First-principles data

- reaction Rh(EtCp)(CO)2* → Rh(CO)2* + (EtCp)* on Rh(111) precovered with 5.7 NH per nm², slab area 1.57 × 10⁻¹⁴ cm² per cell: rev-vdW-DF2 (remark: DFT didn't follow the whole path) Rh-C distance in the transition state (breaking bond) 2.77 Å, magnitude of the transition state's imaginary frequency (rigid slab) 80 cm-1, net Bader charge on the adsorbate in the transition state -0.43 e, zero-point correction to the forward barrier -0.05 eV